{"formula": "bare Ru(0001) slab", "case": "surface Ru atom (bonded to 9 Ru, and to F of the adsorbate; level with the adsorbate-free surface's top heavy atom; one of 4 alike) beside intact adsorbed MoF6, surface concentration Γ = 0.99 nm⁻²", "xc": "PBEsol ΔSCF on r²SCAN+rVV10 geometries", "remark": "its lab check passed, but had no case like this; at best metastable, as a reacted form is lower", "core-level Ru 3d5/2 binding energy (from the Fermi level, calibrated to one measured line) [eV]": 279.81, "core-level Ru 3d5/2 binding-energy shift (relative to the substrate's own line) [eV]": -0.18}